Calculated properties

* hexagonal Y<sub>4</sub>C<sub>2</sub>SbAs (P-6m2): PET-OMat-S (machine-learned potential) volume 21.3 Å³/atom
* tetragonal CaMg<sub>2</sub>NAs (P4/mmm): MS2 (remark: doubtful: the gap is so narrow that the bands may be inverted) electron effective mass m* 0.04 m_0
* cubic RbNa<sub>2</sub>P (Fm-3m): MACE-MPA-0 (machine-learned potential) (remark: without LO-TO splitting) highest Γ-point phonon frequency 153 cm^-1
* monoclinic Sc<sub>4</sub>Ga<sub>5</sub>Si<sub>3</sub> (Cm): AM05 DOS within ~0.4 eV of E<sub>F</sub> 0.559 states/eV per atom
* monoclinic Ag<sub>2</sub>In<sub>2</sub>SeS<sub>3</sub> (C2): r2SCAN+D4 (remark: doubtful: it includes the strain energy of another functional's geometry) formation enthalpy -0.59 eV per atom
* hexagonal ZnWN<sub>2</sub> (P6<sub>3</sub>/mmc): MN12-SX calculated smallest valence-to-conduction band gap at the same k-point 2.369 eV
* orthorhombic Be<sub>2</sub>SbN<sub>3</sub> (Cmc2<sub>1</sub>): LDA formation enthalpy -0.67 eV per atom
* tetragonal MgMn<sub>4</sub>Se<sub>2</sub>Te<sub>3</sub> (I-4m2): SevenNet-0 (machine-learned potential) incompressibility 43 GPa